First-principles data

- wurtzite AlN in P63mc, Sc on Al's site next to Ti on Al's site, charge -1, spin 1, about Cs symmetry, nucleus: Ti with 4 N at 2.03 to 2.22 Å, part of the defect and with the most spin: r2SCAN on HSE06 geometries Voronoi spin population of the atom 1.356 electrons
- alpha-Al₂O₃, Tc_Al, charge +2, spin 1, about C1 symmetry, nucleus: Tc with 6 O at 1.85 to 1.99 Å, part of the defect and with the most spin: PBEsol on HSE06 geometries Voronoi spin population of the atom 1.421 electrons
- TiN(111)/o-Hf₀.₅Zr₀.₅O₂/TiN(111) capacitor, Hf atom (bonded to 4 O at 2.00 to 2.17 Å, 1 H at 2.24 Å and 1 Ti at 2.96 Å; bonded to the added H; 2.8 Å into the orthorhombic Hf0.5Zr0.5O2 from the electrode's outer plane that the polarization points away from) at interstitial H (1.8 Å into the orthorhombic Hf0.5Zr0.5O2 from the electrode's outer plane that the polarization points away from) in a stack: PBEsol ΔSCF on r2SCAN geometries (remark: atoms' shifts narrowly missed their lab check; one small model of the interface; the stack's own moments are left out; a final state screened by an electron from the metal, up to 1 eV under the poorly screened one; the oxide's binding energies are probably too high) Hf 4f BE shift vs. HfF₄(g) (solid from EF, gas from E_vac) -8.80 eV
- a-InGaZnO (In:Ga:Zn = 10:1:1), O atom (bonded to 3 In; 2.74 Å from the defect) at an O vacancy holding one H (charge -1; as H on metal; the missing O was bonded to 4 In; nearest metals In at 2.0 Å, In at 2.0 Å, In at 2.5 Å, In at 2.5 Å and Zn at 3.4 Å): r2SCAN (remark: not checked against measurements; a learned potential made the glass; it may ionize in a larger cell; metals trap two of the electrons, and in HSE06 such forms are almost never as stable as charge +1; without the cell's charged background, about 0.2 eV higher per unit of positive charge; with the core hole its sign may differ) initial-state O 1s core-level binding energy shift relative to the O average in the defect-free film -0.27 eV, O 1s BE shift (initial state only, same atom, defective minus pristine) 0.21 eV
- uncovered (100) face of Si₀.₅Ge₀.₅, reconstructed into asymmetric dimers with primitive (2×2) periodicity, O atom (bonded to H and C, and to Si of the surface) of intact adsorbed EtOH, θ = 0.82 nm⁻²: HSE06 ΔSCF on r2SCAN+rVV10 geometries (remark: one random arrangement of the alloy) EB(O 1s) (adsorbate-free surface E_vac = 0, calibrated to one experimental line) 539.56 eV
- gaseous RuCp(CO)2, name: dicarbonyl(cyclopentadienyl)ruthenium: G0W0@ωB97X-D3(BJ)//ωB97X-D3(BJ) (remark: not checked against measurements) binding energy of occupied level 13, counted from the highest, with levels of like energy grouped 14.5 eV, binding energy of occupied level 14, counted from the highest, with levels of like energy grouped 15.1 eV, binding energy of occupied level 15, counted from the highest, with levels of like energy grouped 15.3 eV, binding energy of occupied level 16, counted from the highest, with levels of like energy grouped 15.4 eV, binding energy of occupied level 17, counted from the highest, with levels of like energy grouped 18.1 eV, binding energy of occupied level 18, counted from the highest, with levels of like energy grouped 18.3 eV
- IrO2 in P42/mnm, S migration by the interstitial mechanism, at rest S takes a site of O and pushes that atom out, in the fastest direction, along [001], under 1 bar of S2, as if the solution stayed dilute and no compound formed: PBEsol + harmonic transition-state theory on rescaled r2SCAN geometries and vibrations (remark: not checked against measurements) base-10 logarithm of the permeability in atoms per meter per second at 100 °C -43.6, base-10 logarithm of the permeability in atoms per meter per second at 400 °C -16.5, base-10 logarithm of the permeability in atoms per meter per second at 800 °C -3.9
- reaction MoH2Cp2* + H* → MoH2(Cp)* + CpH* on Mo/Si-terminated tetragonal MoSi2(110): RPBE//rev-vdW-DF2 (remark: this method puts whole depositions too far uphill) surface reaction energy ΔE, each adsorbate in its own cell -0.66 eV
- clean C54-TiSi₂(001) slab, surface Si atom (bonded to 4 Ti and 2 Si, and to Sn of the adsorbate; level with the adsorbate-free surface's top heavy atom) beside intact adsorbed Sn(NMe2)4, θ = 0.64 nm⁻²: r2SCAN on r2SCAN+rVV10 geometries (remark: the thin slab distorts; the surface is metastable, as it has a lower form; partly dissociated, with a bond stretched by over 18%; at best metastable, as a reacted form is lower) Bader effective charge of silicon in the ground state -0.61 e, net Bader charge of the core-ionized silicon atom, core-hole charge included -1.09 e
- the product complex of the gas-phase ligand exchange HfHCl3 + SiH4 → HfH2Cl2 + SiH3Cl, singlet: ωB97M-V//ωB97X-D3(BJ) (remark: not checked against measurements) enthalpy relative to the separated reactants at 298 K 89.4 kJ mol⁻¹
- isolated Ta adatom at the B-type step (triangular microfacet) on Ru(0001): r2SCAN+rVV10 (remark: the program warned about an electronic state; the slab's magnetism may be an artefact) adsorption energy difference between the foot of the step and the terrace (step minus terrace, negative if the step is favored) -0.812 eV
- the reaction SiI3OCH3* → SiI2OCH3* + I* on Si-terminated HfSi(210) (axes b < c < a): optB88-vdW//rev-vdW-DF2 (remark: the same calculation in rev-vdW-DF2 missed its lab check; an adsorbate has partly split; it probably has a faster way to split) activation energy from the adsorbed reactant 0.08 eV
- Si(110), with one H on each top Si atom, etch step (*Si)(*SiH)2SiF + F(g) → (*SiH)2SiF2 + *Si• (F• breaking the Si-Si back bond), 1.25 nm² cell: RPBE//r2SCAN+rVV10 (remark: not checked against measurements) energy change on forming the product from the separated reactants -3.44 eV
- gas-phase silylation Cu(iPr-amd) + SiHCl3 → Cu(SiCl3) + HiPr-amd, HiPr-amd: N,N'-diisopropylacetamidine, iPr-amd: N,N'-diisopropylacetamidinate: ωB97X-D3(BJ) d(Cu–Si) of the new bond in the first product 2.23 Å, BO_Mayer(Cu–Si) of the new bond in product 1 1.04, Hirshfeld partial charge on the Cu atom of the first product 0.30 e, new H–N bond length in the second product 1.01 Å, Mayer bond index for the H-N bond formed in the second product 0.98
- elementary step CHC* + * → CH* + C* on Ir(100): harmonic transition-state theory on rev-vdW-DF2 (remark: this method missed its lab check on barriers) log10 of the forward rate constant in s⁻¹ at 200 °C -0.8, log10 of the forward rate constant in s⁻¹ at 300 °C 1.6, log10 of the forward rate constant in s⁻¹ at 400 °C 3.3, log10 of the reverse rate constant in s⁻¹ at 300 °C, per site at unit coverages -4.0
- amorphous indium gallium oxide with an atomic In:Ga ratio of 1:5, O atom (bonded to 3 Ga; 2.61 Å from the defect) at interstitial H (charge -1; as H on metal; nearest metals Ga at 1.5 Å, Ga at 2.7 Å, Ga at 2.8 Å, Ga at 2.9 Å and Ga at 3.1 Å): HSE06 on r2SCAN geometries (remark: such values missed their lab check; a learned potential made the glass; usually not the lowest form at this charge) ¹⁷O quadrupole coupling constant (C_Q) 6.12 MHz